Within GGA-PBEsol, Al6AsP5 (Cm) is found to have an atomic volume of 20.9 Å³ per atom.